Calculated properties

Na2Nb2O3Se3 (R3) by r2SCAN+D3(BJ) (remark: doubtful: it includes the strain energy of another functional's geometry) -> formation enthalpy -1.59 eV atom⁻¹
CuTiN2 (P63/mmc) by DFT-PBE (remark: doubtful: it includes the strain energy of another functional's geometry) -> formation enthalpy -0.20 eV atom⁻¹
Ca2SnPbO6 (P4/mmm) by DFT-PBEsol -> formation enthalpy -1.85 eV atom⁻¹
Ca2In2O5 (C2/c) by DFT-PBE (remark: doubtful: it includes the strain energy of another functional's geometry) -> formation enthalpy -2.04 eV atom⁻¹
Zr2S3Se (Cm) by PBE+D3(BJ) -> formation enthalpy -1.43 eV atom⁻¹
Co2In3Si (Fd-3m) by DFT-PBE -> formation enthalpy 0.03 eV atom⁻¹
Pb2TiNbO6 (P4/mmm) by DFT-PBE -> formation enthalpy -2.18 eV atom⁻¹
ordered In0.5Ga0.5P0.5As0.5 (P1), P1 order with 58% unlike pairs by MACE-MPA-0 (machine-learned potential) -> formation enthalpy -0.30 eV atom⁻¹